{"formula": "non-polar orthorhombic (Pbcn) HfO2 with Sc on 6.25% of the cation sites, compensating vacancies on 1.56% of the O sites and uncompensated vacancies on 1.56% of the O sites", "case": "relaxed lattice parameters and positions (zero stress), one Hf₃₀Sc₂O₆₂ SQS, no configurational averaging", "xc": "HSE06 on r2SCAN+rVV10 geometries", "remark": "not checked against measurements", "energy referenced to the polar Pca21 structure [meV per formula unit]": 25.7}
{"formula": "Ge-doped m-Hf₀.₅Zr₀.₅O₂ (space group P21/c), 6.25 cat.% Ge, with uncompensated O vacancies at 1.56% of O sites", "case": "relaxed lattice parameters and positions (zero stress), one Hf₁₅Zr₁₅Ge₂O₆₃ SQS, no configurational averaging", "xc": "DFT (r2SCAN)", "remark": "not checked against measurements", "energy referenced to the polar Pca21 structure [meV per formula unit]": -47.3}
{"formula": "t-ZrO₂:Pb (P42/nmc) with 9.38% Pb on the cation sublattice and 4.69% charge-compensating V_O on the O sublattice", "case": "relaxed lattice parameters and positions (zero stress), one Zr₂₉Pb₃O₆₁ SQS, no configurational averaging", "xc": "HSE06 on r2SCAN+rVV10 geometries", "remark": "the same calculation in r2SCAN+rVV10 missed its lab check; the tetragonal cell is distorted, and is tetragonal only on average", "energy referenced to the polar Pca21 structure [meV per formula unit]": -25.2}
{"formula": "antipolar orthorhombic (Pbca) Hf0.5Zr0.5O2 with In on 6.25% of the cation sites and Ta on 6.25% of the cation sites", "case": "stress-free, one quasi-random Hf14Zr14In2Ta2O64 cell", "xc": "DFT (PBEsol)", "remark": "not checked against measurements", "energy referenced to the polar Pca21 structure [meV per formula unit]": -12.2}
{"formula": "antipolar o-ZrO₂ (Pbca) with Ti substituted at 12.5% of the cation sites", "case": "relaxed lattice parameters and positions (zero stress), one Zr₂₈Ti₄O₆₄ SQS, no configurational averaging", "xc": "DFT (r2SCAN)", "remark": "not checked against measurements", "energy referenced to the polar Pca21 structure [meV per formula unit]": 0.4}
{"formula": "tin-doped ZrO₂, monoclinic P21/c polymorph, 3.12% cation-site doping", "case": "relaxed lattice parameters and positions (zero stress), one Zr₃₁SnO₆₄ SQS, no configurational averaging", "xc": "HSE06 on r2SCAN+rVV10 geometries", "remark": "not checked against measurements", "energy referenced to the polar Pca21 structure [meV per formula unit]": -59.7}
{"formula": "t-HfO₂:Be (P42/nmc) with 9.38% Be on the cation sublattice and 4.69% charge-compensating V_O on the O sublattice", "case": "relaxed lattice parameters and positions (zero stress), one Hf₂₉Be₃O₆₁ SQS, no configurational averaging", "xc": "HSE06 on r2SCAN+rVV10 geometries", "remark": "the same calculation in r2SCAN+rVV10 missed its lab check; the polar phase is strongly distorted; a more distorted form of the stress-free polar phase is lower; the tetragonal cell is distorted, and is tetragonal only on average", "energy referenced to the polar Pca21 structure [meV per formula unit]": -88.2}
{"formula": "non-polar orthorhombic HfO₂ (space group Pbcn) doped with 9.38 cat.% Cd and charge-balanced by oxygen vacancies on 4.69% of oxygen sites", "case": "relaxed lattice parameters and positions (zero stress), one Hf₂₉Cd₃O₆₁ SQS, no configurational averaging", "xc": "DFT (PBEsol)", "remark": "not checked against measurements", "energy referenced to the polar Pca21 structure [meV per formula unit]": 145.9}